Relaxed structures from a DFT study of the etch step (*Si)(*SiH)SiCl2 + HCl(g) → (*Si)SiCl3 + *SiH2 (HCl breaking the Si-Si chain bond; once the site has reacted with 1 HCl) on Si(110), with one H on each top Si atom

They can include metastable forms, forms that only their symmetry keeps from distorting, and reference structures, such as a clean host or a free molecule. Many lattices were held, and may come from another functional. Learned potentials proposed many of the starting structures, and made any amorphous part.

A slab (3 Cl, 25 H and 60 Si atoms), relaxed in r2SCAN+rVV10 with the first 24 atoms held:
88
Lattice="11.531 0 0 0 10.8715 0 0 0 27.5" pbc="T T F"
H 0 0.874 6
H 3.844 0.874 6
H 7.687 0.874 6
H 1.922 3.203 6
H 5.766 3.203 6
H 9.609 3.203 6
H 0 6.309 6
H 3.844 6.309 6
H 7.687 6.309 6
H 1.922 8.639 6
H 5.766 8.639 6
H 9.609 8.639 6
Si 0 0 7.214
Si 3.844 0 7.214
Si 7.687 0 7.214
Si 1.922 4.077 7.214
Si 5.766 4.077 7.214
Si 9.609 4.077 7.214
Si 0 5.436 7.214
Si 3.844 5.436 7.214
Si 7.687 5.436 7.214
Si 1.922 9.513 7.214
Si 5.766 9.513 7.214
Si 9.609 9.513 7.214
Si 0.018 1.375 9.109
Si 3.851 1.364 9.136
Si 7.671 1.369 9.12
Si 1.936 2.724 9.123
Si 9.607 2.699 9.108
Si 3.849 6.779 9.141
Si 7.673 6.788 9.118
Si 11.529 6.794 9.114
Si 1.927 8.145 9.118
Si 5.758 8.155 9.125
Si 9.601 8.153 9.122
Si 5.764 2.737 9.174
Si 0.025 0.031 11.022
Si 7.662 0.035 11.046
Si 9.601 4.045 11.019
Si 7.689 5.406 11.019
Si 11.52 5.394 10.996
Si 1.933 9.518 11.018
Si 5.752 9.529 11.032
Si 9.617 9.599 10.977
Si 3.837 0.02 11.067
Si 1.927 4.051 11.061
Si 3.849 5.406 11.065
Si 5.758 4.044 11.174
Si 11.506 6.825 12.827
Si 7.784 6.913 12.793
Si 1.926 8.088 12.871
Si 5.797 8.137 12.912
Si 9.666 8.263 12.86
Si 7.667 1.342 13.014
Si 11.52 1.352 12.969
Si 1.905 2.714 13.008
Si 9.59 2.707 12.953
Si 3.879 6.763 12.971
Si 3.798 1.287 13.069
Si 5.715 2.66 13.164
H 6.524 5.013 14.463
Si 7.869 5.663 14.718
Si 9.627 4.142 14.804
Si 11.477 5.549 14.75
Si 1.846 9.357 14.798
Si 9.622 9.504 14.849
Si 1.801 4.17 14.856
Si 5.798 9.416 14.86
Si 3.792 10.605 14.868
Si 0.018 10.823 14.854
Si 7.685 10.81 14.894
Si 3.759 5.476 14.954
Si 5.368 3.783 15.3
H 7.729 6.501 15.935
H 11.454 6.416 15.966
H 1.79 8.471 15.999
H 5.827 8.497 16.035
H 9.645 8.56 16.006
H 0.087 0.797 16.083
H 7.692 0.813 16.1
H 1.544 3.385 16.09
H 9.664 3.352 16.064
H 3.716 6.381 16.14
H 3.683 0.305 16.222
Cl 4.092 2.635 16.561
Cl 6.852 3.771 16.791
H 5.417 1.144 17.856
Cl 5.885 0.132 18.506
